Within one-shot HSE06 on r2SCAN+rVV10 orbitals and geometries, a free-standing β-Ga2O3 (100) slab (C2/m phase) with 6 cation layers (indexed on a 12.2 × 3.0 × 5.8 Å cell, 2×1 cell, bare, doped with 1 Mg for Ga and 1 interstitial H per 35 Å² cell, dopants in the second cation layer) (remark: not checked against measurements) is found to have a solution energy (taking up rock-salt MgO and H2O and giving off β-Ga2O3) of -0.047 eV per Mg.